Relaxed structures from a DFT study of the reaction AlH(CH3)2* → AlH(CH3)* + CH3* on Al/Ni-terminated NiAl(110) precovered with 3.2 PF3 per nm²

They can include metastable forms and reference structures, such as a clean host or a free molecule. Learned potentials proposed many of the starting structures, and made any amorphous part.

A slab (Al32F9Ni32P3), relaxed in rev-vdW-DF2 with the first 32 atoms held:
76
Lattice="9.9787 0 0 -3.3262 9.408 0 0 0 25" pbc="T T F"
Ni 0 0 6
Al 2.495 0 6
Ni 4.989 0 6
Al 7.484 0 6
Al -0.832 2.352 6
Ni 1.663 2.352 6
Al 4.158 2.352 6
Ni 6.652 2.352 6
Ni -1.663 4.704 6
Al 0.832 4.704 6
Ni 3.326 4.704 6
Al 5.821 4.704 6
Al -2.495 7.056 6
Ni 0 7.056 6
Al 2.495 7.056 6
Ni 4.989 7.056 6
Al 0.832 1.176 8.037
Ni 3.326 1.176 8.037
Al 5.821 1.176 8.037
Ni 8.316 1.176 8.037
Ni 0 3.528 8.037
Al 2.495 3.528 8.037
Ni 4.989 3.528 8.037
Al 7.484 3.528 8.037
Al -0.832 5.88 8.037
Ni 1.663 5.88 8.037
Al 4.158 5.88 8.037
Ni 6.653 5.88 8.037
Ni -1.663 8.232 8.037
Al 0.832 8.232 8.037
Ni 3.326 8.232 8.037
Al 5.821 8.232 8.037
Ni 9.968 0.01 10.021
Ni 6.647 2.357 10.049
Ni 3.332 4.701 10.049
Ni 0.013 7.049 10.021
Al -2.492 7.06 10.036
Al -0.834 9.405 10.035
Al -0.819 2.371 10.083
Ni 1.649 2.354 10.057
Al 4.166 2.363 10.08
Ni -1.651 4.702 10.057
Al 0.818 4.683 10.08
Al 5.811 4.691 10.081
Al 2.509 7.074 10.083
Ni 4.984 7.068 10.056
Ni 1.67 9.396 10.057
Al 4.142 9.388 10.08
Ni 8.309 1.17 11.945
Ni 1.66 5.872 11.945
Ni 3.302 1.141 11.953
Ni 6.672 5.908 11.953
Ni -1.66 8.235 11.974
Al 0.837 1.137 12.141
Al 5.811 1.177 12.085
Al 2.497 3.519 12.085
Al 7.489 3.534 12.087
Al -0.841 5.925 12.135
Al 4.161 5.888 12.087
Al 0.794 8.225 12.142
Al 5.868 8.239 12.134
Ni -0.001 3.529 12.257
Ni 4.987 3.528 12.261
Ni 3.329 8.233 12.257
P 0.025 3.561 14.339
P 5.01 3.568 14.343
P 3.36 8.277 14.339
F 6.32 0.21 15.104
F 6.392 3.483 15.118
F 1.413 3.625 15.108
F -0.682 4.741 15.127
F 4.436 4.83 15.115
F 4.705 7.974 15.122
F -0.599 2.366 15.165
F 4.248 2.462 15.174
F 2.421 7.316 15.173
